DFT results

| Formula | Space group | Case | Functional | Largest moment of an atom by PBEsol+U+V [μB] |
|---|---|---|---|---|
| Lu3Cu6ScIn2O12 | C2/m | element: Cu | PBEsol+U+V (U and V by linear response) | 0.00 |